Calculations on neutral V_C (next to 3 Mo, 2 Nb and 1 Ti) in TiMo2NbC4 (P-1, #2) (32-atom supercell) with r2SCAN+D3(BJ)-ATM yield a DOS within ~0.4 eV of EF of 0.304 states/eV per atom. Calculations on ZrNb5Au2 (P-4m2, #115) with optB88-vdW yield a DOS within ~0.4 eV of EF of 1.082 states/eV per atom. Calculations on P_N in ordered Sc1.5Al0.5N (P63/mmc, #194) (substitution level 1/16) with HISS yield a DOS within ~0.4 eV of EF of 0.249 states/eV per atom. Calculations on a neutral Ga vacancy in CaAg3Ga2 (P6/mmm) (36-atom cell) with r²SCAN yield a DOS within ~0.4 eV of EF of 0.369 states/eV per atom. With PBEsol, we obtain for a neutral Pd vacancy in FeCoPdNi (P4mm) (32-atom cell) a DOS within ~0.4 eV of EF of 1.111 states/eV per atom, a spin polarization near the Fermi level of -69.85 %, a cell spin magnetic moment of 44.75 μ_B and a highest spin magnetic moment among all atomic sites of 2.805 μ_B. Calculations on a neutral Ni-on-Co antisite in Co3NiO8 (R-3m) (24-atom cell) with r²SCAN (remark: doubtful: the cells may differ in a second way, such as a distortion that only some of them made, so their differences needn't come from the stated change) yield a DOS within ~0.4 eV of EF of 0.225 states/eV per atom, a spin polarization near the Fermi level of -75.82 % and a highest spin magnetic moment among all atomic sites of 0.924 μ_B. Calculations on Pd substituting for Ru in Ta5Ru (P4/mmm) (1 in 4) with r²SCAN yield a DOS within ~0.4 eV of EF of 0.772 states/eV per atom. With HSE06, we obtain for neutral Re_Li in LiNbO3-type LiReO3 (40-atom supercell) a DOS within ~0.4 eV of EF of 0.341 states/eV per atom. With PBEsol, we obtain for Zr_Hf in Hf3N (R-3c, #167) (substitution level 1/24) a DOS within ~0.4 eV of EF of 0.657 states/eV per atom. With HSE06, we obtain for Co_Pt (site 1 of 3) in Sr2Pt4Zn3Ga (C222, #21) (substitution level 1/12) a DOS within ~0.4 eV of EF of 0.302 states/eV per atom. Calculations on Hf8Au2SiGeC4 (Imm2, #44) with r2SCAN+D3(BJ)-ATM yield a DOS within ~0.4 eV of EF of 0.418 states/eV per atom and a mixing enthalpy with respect to P-6m2 Hf4AuGeC2 and P-6m2 Hf4AuSiC2 of 0.580 meV atom⁻¹. With LDA, we obtain for neutral Y_Pb in Y5NiPb3 (P63/mcm, #193) (36-atom supercell) a DOS within ~0.4 eV of EF of 0.819 states/eV per atom. With optB88-vdW, we obtain for a neutral Te vacancy (next to 1 Ag and 3 Ga) in AgGaTe2 (R3m) (28-atom cell) a DOS within ~0.4 eV of EF of 0.462 states/eV per atom. Calculations on Se_Br (site 3 of 4) in Sc7CBr12 (R3, #146) (substitution level 1/24) with r2SCAN-L yield a DOS within ~0.4 eV of EF of 0.428 states/eV per atom. Calculations on Zr3Ti2Pt3 (P63/mcm, #193) with r²SCAN yield a DOS within ~0.4 eV of EF of 0.888 states/eV per atom. Calculations on Ti8C4O3 (C2/m, #12) with HSEsol yield a DOS within ~0.4 eV of EF of 0.318 states/eV per atom. Calculations on Sr2TaNbO6 (Fm-3m) with r2SCAN+rVV10 yield a DOS within ~0.4 eV of EF of 0.252 states/eV per atom. Calculations on Ag2CuTiS4 (I-42m, #121) with PBEsol (remark: doubtful: the average over energy may be far from the value at the Fermi level itself, and can even change the other way) yield a DOS within ~0.4 eV of EF of 0.537 states/eV per atom. With MS0, we obtain for TiNH (P4/nmm, #129) a DOS within ~0.4 eV of EF of 0.174 states/eV per atom. Calculations on Co3NiPt4Se16 (P1, #1) with rVV10 yield a DOS within ~0.4 eV of EF of 0.411 states/eV per atom and a mixing enthalpy with respect to P1 CoPtSe4 and P1 NiPtSe4 of -3.982 meV atom⁻¹. With BLYP, we obtain for a neutral Sb vacancy (8-fold site) in Hf2SnSb3 (P-4m2) (24-atom cell) a DOS within ~0.4 eV of EF of 0.443 states/eV per atom. With optPBE-vdW, we obtain for Mo_Ta in TaIr2Cu (P4/mmm, #123) (substitution level 1/8) a DOS within ~0.4 eV of EF of 0.432 states/eV per atom. Calculations on neutral V_Cr (next to 2 Cr and 10 Ni) in Cr3Ni5 (Cmmm, #65) (32-atom supercell) with r²SCAN yield a DOS within ~0.4 eV of EF of 1.054 states/eV per atom, a spin polarization near the Fermi level of 41.62 %, a cell spin magnetic moment of 35.46 μ_B and a highest spin magnetic moment among all atomic sites of 2.708 μ_B. With r2SCAN+SOC, we obtain for neutral V_Mg in Sr2MgCu3As4 (P-4m2, #115) (40-atom supercell) a DOS within ~0.4 eV of EF of 0.275 states/eV per atom.